First-principles data

[PBE+D3(BJ)] hexagonal InBNSb (#187): calculated density = 5.660 g cm⁻³, mean nearest-neighbor separation = 2.112 angstrom, lattice parameter a = 3.657 angstrom, c-axis lattice parameter = 6.620 angstrom, average distance from the In site to its 3 nearest neighbors = 2.112 angstrom
[DFT (r2SCAN)] tetragonal CuInO (#95): formation energy = -0.53 eV per atom
[DFT-PBE] τ-Co21Ti2B6: lattice parameter a = 10.45 angstrom [experiment: a = 10.537 Å (298 K)]
[PET-OMAD-S (machine-learned potential)] LuIn3 (Pm-3m), on the lattice of LaIn3: lowest ω_opt(Γ) (< 0 if imaginary) = 66.34 cm⁻¹
[DFT-PBEsol] monoclinic W2ZnCdO8 (#3), under biaxial strain of +1.5% in the (010) plane: energy relative to the unstrained structure = 3.373 meV/atom, average of the two in-plane principal stresses (tension taken as positive) = 3.241 GPa
[PBE0@PBE] C (Fd-3m), -0.5% uniaxial strain along [110]: calculated bandgap energy = 5.88 eV [experiment: unstrained C (diamond, Fd-3m): band gap 5.45 eV (298 K)]
[DFT-PBEsol] trigonal AlGaIn2N4 (#156): V/N = 13.2 Å³/atom
[r2SCAN+D3(BJ)] In4TeSeS2 (P3m1) (remark: doubtful: it includes the strain energy of another functional's geometry): formation energy = -0.63 eV per atom
[AM05] bcc Ta: electronic density of states near the Fermi level (within about 0.2 eV) = 1.295 states/eV per atom, ⟨vF⟩ = 6.158 10⁵ m/s
[GW (G₀W₀@PBE)] orthorhombic NaSi2N3 (#36), uniaxial strain ε = -1.6% along [010]: calculated minimum direct band gap = 6.194 eV
[MACE-MPA-0 (machine-learned potential)] orthorhombic Ti2SiGe (#47): V/N = 15.5 Å³/atom
[DFT-PBEsol] monoclinic Ta2LiKO6 (#5), under biaxial strain of -1% in the (010) plane: hole effective mass mh* harmonically averaged over directions = 1.570 mₑ, energy relative to the unstrained structure = 1.506 meV/atom, average of the two in-plane principal stresses (tension taken as positive) = -1.521 GPa